Simulation summary

Cu2Al2Te3Se [C2] by HSE06 hybrid DFT -> computed least direct gap 2.05 eV, computed band gap with spin-orbit coupling 1.89 eV